Task: estimate the TASK on r2SCAN geometries result for scandium-doped R3m InGaZnO4 with a dopant concentration of 3.1×10²¹ cm⁻³ (25% of the zinc sites) (Ga/Zn layer-ordered crystal, periodic neutral dopants, pristine r2SCAN cell, no SOC) (remark: the same calculation in HSE06 missed its lab check).
Answer: m*_opt ∥ c (undoped host, rigid bands, same n) 1.07 m_0 and optical effective mass normal to c of the undoped host at the same electron density in the rigid-band approximation 0.549 m_0

Task: estimate the TASK on r2SCAN+rVV10 geometries result for tantalum-doped 2H-WSe2 (P63/mmc) at a doping concentration of 2.0×10²¹ cm⁻³ (12.5% of W sites) (bulk layered compound, periodic impurities in the neutral charge state, lattice vectors from r2SCAN+rVV10 before doping, SOC off) (remark: the same calculation in HSE06 missed its lab check).
Answer: conductivity effective mass along c for the undoped host with rigid bands at the same hole concentration 1.58 m_0 and hole optical effective mass perpendicular to c from the rigid bands of the pristine host at equal carrier density 0.708 m_0

Task: estimate the LAK on r2SCAN geometries result for Si3Ge (P-4m2) with Ga on 2.08% of the Ge sites (2.5×10²⁰ cm⁻³) (ordered alloy, periodic array of neutral dopants, at the undoped r2SCAN lattice, no spin-orbit coupling) (remark: the same calculation in HSE06 missed its lab check).
Answer: conductivity effective mass along c for the undoped host with rigid bands at the same hole concentration 0.330 m_0 and hole optical effective mass perpendicular to c from the rigid bands of the pristine host at equal carrier density 0.332 m_0

Task: estimate the HSE06 on r2SCAN geometries result for fluorine-doped R3m InGaZnO4 with a dopant concentration of 3.1×10²¹ cm⁻³ (6.25% of the oxygen sites) (crystal with Ga and Zn in separate layers, periodic array of neutral dopants, site beside 1 Ga and 3 Zn, at the undoped r2SCAN lattice, site symmetry 3m, no spin-orbit coupling) (remark: this method missed its lab check; another form is close in energy, and other methods may prefer it).
Answer: m*_opt ∥ c (undoped host, rigid bands, same n) 1.05 m_0 and optical effective mass normal to c of the undoped host at the same electron density in the rigid-band approximation 0.532 m_0

Q: What does r2SCAN on r2SCAN+rVV10 geometries give for arsenic-doped 2H-WS2 (P63/mmc) at a doping level of 5.7×10²⁰ atoms/cm³ (1.56% S-site substitution) (bulk layered compound, periodic impurities in the neutral charge state, lattice vectors from r2SCAN+rVV10 before doping, SOC off) (remark: the same calculation in HSE06 missed its lab check)?
A: The conductivity effective mass along c for the undoped host with rigid bands at the same hole concentration is 0.928 m_0 and the hole optical effective mass perpendicular to c from the rigid bands of the pristine host at equal carrier density is 0.704 m_0.

Q: What does HSE06 on r2SCAN+rVV10 geometries give for niobium-doped 2H-WSe2 (P63/mmc) at a doping level of 6.7×10²⁰ atoms/cm³ (4.17% W-site substitution) (bulk layered compound, periodic impurities in the neutral charge state, lattice vectors from r2SCAN+rVV10 before doping, SOC off) (remark: this method missed its lab check)?
A: The conductivity effective mass along c for the undoped host with rigid bands at the same hole concentration is 1.18 m_0 and the hole optical effective mass perpendicular to c from the rigid bands of the pristine host at equal carrier density is 0.664 m_0.

Q: What does LAK on r2SCAN geometries give for the R3m phase of InGaZnO4 with aluminum impurities occupying 4% of the zinc lattice sites (4.9×10²⁰ per cm³) (Ga/Zn layer-ordered crystal, periodic neutral dopants, pristine r2SCAN cell, no SOC) (remark: the same calculation in HSE06 missed its lab check)?
A: The m*_opt ∥ c (undoped host, rigid bands, same n) is 0.361 m_0 and the optical effective mass normal to c of the undoped host at the same electron density in the rigid-band approximation is 0.358 m_0.

Q: What does HSE06 on r2SCAN geometries give for Si3Ge (P-4m2) with In on 12.5% of the Ge sites (1.5×10²¹ cm⁻³) (ordered alloy, periodic array of neutral dopants, at the undoped r2SCAN lattice, no spin-orbit coupling) (remark: this method missed its lab check)?
A: The conductivity effective mass along c for the undoped host with rigid bands at the same hole concentration is 0.374 m_0 and the hole optical effective mass perpendicular to c from the rigid bands of the pristine host at equal carrier density is 0.375 m_0.

Task: estimate the TASK on r2SCAN+rVV10 geometries result for 2H-WS2 (P63/mmc) with V on 12.5% of the W sites (2.3×10²¹ cm⁻³) (bulk layered crystal, periodic array of neutral dopants, at the undoped r2SCAN+rVV10 lattice, no spin-orbit coupling) (remark: the same calculation in HSE06 missed its lab check).
Answer: conductivity effective mass along c for the undoped host with rigid bands at the same hole concentration 1.17 m_0 and hole optical effective mass perpendicular to c from the rigid bands of the pristine host at equal carrier density 0.724 m_0

Task: estimate the TASK on r2SCAN geometries result for GaN in the P63mc structure containing 6.1×10²⁰ tin impurities per cubic centimeter on 1.39% of the gallium lattice positions (periodic neutral impurities, r2SCAN lattice of the undoped host, spin-orbit coupling neglected) (remark: the same calculation in HSE06 missed its lab check).
Answer: m*_opt ∥ c (undoped host, rigid bands, same n) 0.333 m_0 and optical effective mass normal to c of the undoped host at the same electron density in the rigid-band approximation 0.379 m_0

Task: estimate the DFT-r2SCAN result for 4H-SiC (space group P6₃mc) in which Al replaces 2.78% of the Si atoms (1.3×10²¹ cm⁻³) (ordered neutral h-site dopants, 4 C neighbors, undoped-host lattice (r2SCAN), site sym. 3m, w/o SOC) (remark: the same calculation in HSE06 missed its lab check; another form is close in energy, and other methods may prefer it).
Answer: conductivity effective mass along c for the undoped host with rigid bands at the same hole concentration 0.988 m_0 and hole optical effective mass perpendicular to c from the rigid bands of the pristine host at equal carrier density 1.11 m_0

Q: What does r2SCAN on r2SCAN+rVV10 geometries give for phosphorus-doped 2H-WS2 (P63/mmc) at a doping level of 5.7×10²⁰ atoms/cm³ (1.56% S-site substitution) (bulk layered compound, periodic impurities in the neutral charge state, lattice vectors from r2SCAN+rVV10 before doping, SOC off) (remark: the same calculation in HSE06 missed its lab check)?
A: The conductivity effective mass along c for the undoped host with rigid bands at the same hole concentration is 0.928 m_0 and the hole optical effective mass perpendicular to c from the rigid bands of the pristine host at equal carrier density is 0.704 m_0.

Q: What does DFT-r2SCAN give for 4H-SiC (space group P6₃mc) in which As replaces 2.78% of the C atoms (1.3×10²¹ cm⁻³) (ordered neutral h-site dopants, 4 Si neighbors, undoped-host lattice (r2SCAN), site sym. 3m, w/o SOC) (remark: the same calculation in HSE06 missed its lab check; another form is close in energy, and other methods may prefer it)?
A: The m*_opt ∥ c (undoped host, rigid bands, same n) is 0.694 m_0 and the optical effective mass normal to c of the undoped host at the same electron density in the rigid-band approximation is 0.376 m_0.

Task: estimate the HSE06 on r2SCAN geometries result for ZnO:Hf (P63mc, [Hf] = 2.6×10²¹ cm⁻³, 6.25% of Zn sites) (periodic neutral impurities, r2SCAN lattice of the undoped host, spin-orbit coupling neglected) (remark: this method missed its lab check).
Answer: m*_opt ∥ c (undoped host, rigid bands, same n) 0.639 m_0 and optical effective mass normal to c of the undoped host at the same electron density in the rigid-band approximation 0.683 m_0

Task: estimate the TASK on r2SCAN geometries result for 4H-SiC (space group P6₃mc) in which P replaces 2.78% of the Si atoms (1.3×10²¹ cm⁻³) (ordered array of neutral impurities on quasi-cubic (k) sites, 4 nearest-neighbor C, pure host's r2SCAN lattice, local symmetry 3m, spin-orbit coupling neglected) (remark: the same calculation in HSE06 missed its lab check; another form is close in energy, and other methods may prefer it).
Answer: m*_opt ∥ c (undoped host, rigid bands, same n) 0.631 m_0 and optical effective mass normal to c of the undoped host at the same electron density in the rigid-band approximation 0.369 m_0

Task: estimate the TASK on r2SCAN geometries result for ZnO (P63mc) with Lu on 6.25% of the Zn sites (2.6×10²¹ cm⁻³) (periodic array of neutral dopants, at the undoped r2SCAN lattice, no spin-orbit coupling) (remark: the same calculation in HSE06 missed its lab check).
Answer: m*_opt ∥ c (undoped host, rigid bands, same n) 0.545 m_0 and optical effective mass normal to c of the undoped host at the same electron density in the rigid-band approximation 0.567 m_0